With RPBE ΔSCF on r²SCAN+rVV10 geometries, we obtain for a surface Cu atom (bonded to 9 Cu, and to O of the adsorbate; 0.2 Å above the adsorbate-free surface's top heavy atom) beside the adsorbed product of the step AlMe2(OiPr) → AlMe(OiPr)* + Me* on adsorbate-free Cu (111) facet (θ = 1.14 nm⁻²) (remark: its lab check passed, but had no case like this; the product may have lower forms) a Cu 2p3/2 binding energy (referenced to the Fermi level, calibrated to one measured line) of 932.40 eV and a XPS chemical shift of Cu 2p3/2 from the substrate component of -0.41 eV.